Relaxed structures from a DFT study of the gas-phase protolysis SiF3OH + H2O → SiF2(OH)2 + HF

They can include metastable forms and fragments. Learned potentials proposed many of the starting structures.

The reactants' complex (3 F, 3 H, 2 O and 1 Si atoms, singlet), relaxed in ωB97X-D3(BJ):
9
pbc="F F F"
O -0.65 -0.474 0.925
H 0.298 -0.658 0.771
Si -1.388 0.505 -0.1
F -1.412 -0.059 -1.579
F -2.877 0.717 0.364
F -0.692 1.926 -0.192
O 2.006 -0.773 0.225
H 2.519 0.045 0.19
H 2.195 -1.229 -0.605
